First-principles data

[BEEF-vdW] Pt2Cu5Fe [I4/mmm] (remark: not the ground state; doubtful: the cell and its end members may not have kept one structure): energy of mixing from Fe3Pt and Cu3Pt in the Pm-3m structure = 37.70 meV/atom